Simulation summary

[DFT (r2SCAN)] LaZnAl2Sn [I4mm]: formation energy = -0.41 eV per atom
[SOGGA] MgMn2Pt9 [No. 123] (remark: doubtful: it includes the strain energy of another functional's geometry): formation energy = -0.40 eV per atom
[DFT-PBEsol] Ti5Mo [No. 191]: formation energy = 0.04 eV per atom
[hybrid DFT (HSE06)] SrLi2Ni [No. 63]: formation energy = 0.07 eV per atom